First-principles data

two-step (AB) thermal ALD of Ir on single-crystal Ir(211), A = IrF6, B = H2O, doses: 10 Pa for 2 s then 100 Pa for 10 s, with 5 s purges by a mean-field microkinetic model on r2SCAN+rVV10//rev-vdW-DF2 (worse than guessing on published processes) (remark: this model missed its lab check; every site acts as a step edge in the model; saturation is unsure, as dense layers rebuild the surface; etching; that may be false, as this functional puts deposition too far uphill) => net Ir growth per cycle (300 °C) -0.78 atoms/nm², net Ir growth per cycle (400 °C) -19 atoms/nm²